We ran r2SCAN+D4 on rhombohedral InYSe₃ (space group R3m) and found that its mass per unit volume is 5.07 g/cc and its decomposition energy ΔEd (compound minus competing phases) is 24 meV atom⁻¹. When tetragonal BeHgSe₂ (space group I4̄2d) is calculated with the study of doping limits (r2SCAN+rVV10, against HSE06's band edges), the CBM energy minus n-type Fermi-level pinning energy is 0.34 eV and the p-type Fermi level limit above Ev is -0.36 eV. When monoclinic Bi₇YK₁₆Cl₄₀ (space group Cm) is calculated with HSEsol, the V/N is 26.9 Å3/atom. When A15 Nb3Pt (space group Pm-3n) is calculated with PBEsol, the shear modulus is 88 GPa and the Young's modulus (Y) is 234 GPa. When Zr2CTe (space group R3m) is calculated with r²SCAN, the V/N is 18.2 Å3/atom. We ran r²SCAN on monoclinic Sc₄GeTe₄ (space group C2/m) and found that its shear modulus is 34 GPa and its Young's modulus (Y) is 83 GPa. We ran r²SCAN on monoclinic AgO (space group P2₁/c) and found that its theoretical Eg (direct) is 0.44 eV. When hexagonal Mn₄Sb₃Te (space group P6̄m2) is calculated with r²SCAN, the formation energy from the elements is -0.28 eV/atom. When orthorhombic Dy₂TeS₂ (space group Immm) is calculated with a fit to the RPA's screening (on r2SCAN's bands), the range-separation parameter is 1.18 Å⁻¹. When tetragonal NbRuO₄ (space group I4₁md) is calculated with r2SCAN+rVV10, the net magnetization is 0.17 μB per atom. When the rhombohedral Ga₂Co₁₅Sm₂(123̄2) surface (space group R3̄m) is calculated with r²SCAN, the specific surface energy is 1.99 J m-2. We ran r²SCAN on cubic Ga₁₂MgY₄ (space group Im3̄m) and found that its shear modulus is 36 GPa and its Young's modulus (Y) is 92 GPa. We ran the study of adsorption in HSE06 (starting from r2SCAN's structures) on the tetragonal TiZr₄HfSi₄(001) surface (space group P4/m) and found that its HSE06 adsorption energy of OH is -2.534 eV. We ran r²SCAN on the rhombohedral Ca₃GeN₃(21̄1̄3) surface (space group R3̄) and found that its specific surface energy is 1.12 J m-2. We ran r2SCAN+rVV10 on orthorhombic MgGeN₂ (space group Pna2₁) and found that its self-trapped hole level depth is 0.56 eV and its self-trapping energy EST of a hole is 0.02 eV. We ran r2SCAN+U on BaTb2NiO5 (space group Immm) (remark: 4f moments left out) and found that its net magnetization is 0.00 μB per atom.